formula  symmetry  method  volume [Å3/atom]
BiAlO3  Pna21  r²SCAN  15.0
Na4WSe4S  Pnma  r²SCAN+rVV10  25.2